First-principles data

ordered Ge0.5Sn0.5S0.5Te0.5 in R3m, #160; SevenNet-l3i5 (machine-learned potential); volume: 27.3 Å³ per atom
Mg2In3MnS8 in R-3m, at 1.5 GPa; PBEsol; magnetic moment: 0.29 μB per atom
ordered In0.6Al0.4P0.2Sb0.8 in Cm, #8, +4.5% shear strain between [010] and [001]; PET-OMat-S+D3(BJ) (machine-learned potential); energy relative to the unstrained cell: 4.310 meV/atom; shear stress: 0.984 GPa
hexagonal zirconium(II) oxide, at 10 GPa; r2SCAN; density of states within about 0.2 eV of the Fermi level: 0.026 states/eV per atom
Zn2Au3AgMg2Sr2 in C2, #5; r2SCAN; formation energy: -0.49 eV per atom
strontium hafnium selenide in Amm2, #38; RPA@r2SCAN; formation energy: -1.61 eV per atom
ordered In0.6Al0.3Ga0.1P in Pm, #6; r2SCAN; theoretical band gap: 1.46 eV
AlPd2Sr2 in Fdd2, #43, +2% biaxial strain in the (001) plane; r2SCAN; longest distance from Pd to its first shell of neighbours: 2.590 Å; strain normal to the (001) plane: -1.761 %
Al2Ni2AgCu in Amm2, #38; r2SCAN; density of states within about 0.2 eV of the Fermi level: 0.438 states/eV per atom
B3N2P in Fmm2, #42; rev-vdW-DF2; volume: 11.4 Å³ per atom
AlB2N3 in C2/m, at 0.5 GPa; r2SCAN+rVV10; longest distance from N to its first shell of neighbours: 1.515 Å; change in volume: -1.339 %
ScSrBaSbO6 in R3, #146, on the lattice of BaSrScBiO6; GW (G0W0 from r2SCAN); theoretical band gap: 5.50 eV
ZnCoRhTa in F-43m, #216, +3.6% biaxial strain in the (110) plane; PBEsol; density of states within about 0.2 eV of the Fermi level: 0.797 states/eV per atom; mean Fermi velocity: 2.711 10⁵ m/s; largest spin moment on one atom: 0.000 μB; energy relative to the unstrained cell: 28.08 meV/atom; mean in-plane stress, positive in tension: 8.093 GPa
Pd3In2Sn3 in R-3m; LDA; density of states within about 0.2 eV of the Fermi level: 0.377 states/eV per atom
RbKP6 in P4/mcc; HSE06; density: 1.918 g/cm³; mean distance to the nearest neighbour: 2.359 Å; lattice constant a: 7.781 Å; lattice constant c: 8.876 Å
PtPd2Al in Fmmm; r2SCAN; density of states within about 0.2 eV of the Fermi level: 0.555 states/eV per atom
C6N6O3 in P21, +0.75% biaxial strain in the (001) plane; rVV10 (remark: doubtful); hole mass (harmonic mean over directions): 4.753 m_e
Hf2La2SiO9 in C2/m, #12; r2SCAN; mean distance from the Hf site to its 6 nearest neighbours: 2.063 Å
Au3CuMn2 in Cmmm, #65, +3.6% shear strain between [001] and [100]; r2SCAN; magnetic moment: 0.00 μB per atom
chalcopyrite silver thioaluminate, at 2 GPa; vdW-DF-cx; theoretical smallest direct gap: 2.131 eV; vs lab value: AgAlS2 (chalcopyrite, I-42d) at ambient pressure: band gap = 3.13 eV
SnVO2 in R-3m, #166; MACE-MPA-0 (machine-learned potential) (remark: doubtful: the cell is unstable against strain in DFT); shear modulus (Hill average): 50.43 GPa; Young's modulus (Hill average): 132.8 GPa; elastic constant C11: 200.4 GPa; elastic constant C12: 105.4 GPa; elastic constant C13: 52.75 GPa; elastic constant C33: 263.5 GPa
ZrAg2Ca2Se4S in Cm, #8; r2SCAN; electron effective mass: 0.48 electron masses
NbS2H in R3m, #160; r2SCAN (remark: doubtful: it includes the strain energy of another functional's geometry); formation energy: -0.94 eV per atom
PbCuAgY in F-43m, #216; WC; elastic constant C44: 43.17 GPa; Poisson's ratio (Hill average): 0.380